DFT results

At the r²SCAN level, intermetallic Ag3Hg (space group P63/mmc, hexagonal) shows a Drude plasma frequency calculated with r2SCAN of 7.75 eV, an electrical resistivity of a square nanowire 8 nm wide at 300 K (r2SCAN) of 16.9 μΩ-cm, a ρph(77 K) from Ziman's formula with r2SCAN of 1.16 μΩ-cm, a Drude momentum relaxation time at T = 300 K calculated with r²SCAN of 15.3 fs, a temperature coefficient of the phonon-limited resistivity at 300 K in r2SCAN of 0.341 % per K and a maximum-to-minimum directional resistivity ratio from the r²SCAN functional of 1.29.
According to HSE, skutterudite CoSb3 has a theoretical band gap of 0.76 eV. In the lab, CoSb3 (Im-3) shows a band gap of 0.2 eV (skutterudite, approximate).
According to r²SCAN, Ca4 Fe3 O24 Si8 Zn1 (space group P2, monoclinic) has a V/N of 11.2 Å3/atom.
At the r²SCAN level, the intermetallic CaW2Al4(101) surface (space group I4/mmm, tetragonal) shows a workfunction of 3.22 eV.
According to ensemble Monte Carlo (on r2SCAN's valleys corrected by HSE06), Ge1 O3 Sn1 (space group R-3, rhombohedral) (remark: with couplings borrowed from higher states) has a longitudinal electron mobility (∥ E, Monte Carlo) of 33 cm2/V·s, an average electron energy at 100 kV/cm of 0.043 eV, a transient electron drift velocity averaged over the initial 50 nm at 100 kV/cm of 0.28 10⁷ cm/s and an electron drift velocity at 100 kV/cm of 0.28 10⁷ cm/s.
At the r2SCAN+rVV10 level, the bismuth manganese selenide Bi2MnSe4 (space group C2/m, monoclinic) (remark: without scattering by spins) shows an aa component of the lattice thermal conductivity tensor at 300 K (BTE with r2SCAN force constants) of 0.96 W/(m K), a κ_lat,b (300 K, BTE, r2SCAN) of 1.56 W/(m K), a c-axis lattice thermal conductivity at 300 K from the Boltzmann transport equation with r2SCAN of 0.61 W/(m K), a κL (avg., isotopically pure, 300 K, r2SCAN-BTE) of 1.04 W/(m K) and a phonon thermal conductivity κph in the direction where it is highest, from the Boltzmann equation with r2SCAN at 300 K of 1.56 W/(m K).
According to r2SCAN+rVV10, for the best-conducting or the mean polarisation, the praseodymium copper silicide PrCu2Si2 (space group I4/mmm, tetragonal) (remark: above a zero of ε1 at 1.12 eV that is too damped to count) has a ħω_p of the lowest plasmon (most conductive polarisation or polarisation average) of 15.47 eV.
At the HSE06+D3 level, BiSb2Te3 (space group P-3m1) shows a V/N of 30.9 Å3/atom.
According to r²SCAN, intermetallic ZrZnGa2 (space group P4/mmm, tetragonal) has an elastic shear modulus of 74 GPa and a Young's modulus E of 182 GPa.
According to r²SCAN, Ba2 Co1 Cu2 O7 Y1 (space group Pmmm, orthorhombic) has an elastic shear modulus of 61 GPa and a Young's modulus E of 157 GPa.
At the HSE level, B2 O6 Sr1 Zr1 (space group R-3, rhombohedral) shows a theoretical band gap of 6.52 eV.
At the Boltzmann equation in PET-MAD, on a structure that the potential relaxed and DFT didn't level, orthorhombic MgGeN2 (space group Pna21) (temperature: 300) shows a relative coherence contribution to the lattice thermal conductivity at 300 K (BTE, machine-learned potential) of 0.00 %, a relative contribution of four-phonon processes to the scattering of heat-carrying modes at 300 K, from the Boltzmann transport equation with a machine-learned potential of 2.0 %, a thermal-conductivity-weighted median phonon mean free path at 300 K from the BTE with a machine-learning interatomic potential of 244.6 nm, a κph(300 K) along a from Boltzmann transport with a machine-learned force field of 61.88 W/(m K), a κL along b at 300 K (BTE, MLIP) of 60.30 W/(m K) and a c-axis lattice thermal conductivity at 300 K from the Boltzmann transport equation with a machine-learned potential of 67.98 W/(m K).
At the r²SCAN level, YSc3Ni4 (space group R-3m) shows a ρ_calc of 5.75 g/cc, an energy above the convex hull of competing phases of 33 meV atom⁻¹, an E_coh of 4.76 eV/atom and a DOS(EF) of 0.64 per eV per atom.
At the r²SCAN level, the magnesium zirconium oxide MgZrO3 (space group R-3, rhombohedral) shows a V/N of 11.6 Å3/atom.
According to r²SCAN, As1 Rh1 Sb1 (space group P21, monoclinic) (nonmagnetic calculation) has a V/N of 19.8 Å3/atom.
According to HSE, zinc-blende BeSe (space group F-43m) (temperature: 300) has a highest principal lattice thermal conductivity at 300 K from the Peierls–Boltzmann equation with the HSE06 hybrid functional of 109.45 W/(m K), a direction-averaged LTC in the isotopically pure limit at 300 K (phonon BTE at the HSE06 level) of 279.87 W/(m K), a fraction of the scattering of heat-carrying phonons arising from four-phonon (4ph) processes in an HSE06 Boltzmann transport calculation at 300 K of 8.0 %, a thermal-conductivity-weighted median phonon mean free path at 300 K from HSE06 BTE calculations of 138.4 nm, a 300 K lattice thermal conductivity (LTC) along a from the Peierls–Boltzmann equation using HSE06 of 109.45 W/(m K) and a HSE06 phonon thermal conductivity in the b direction at 300 K from Boltzmann transport theory of 109.45 W/(m K).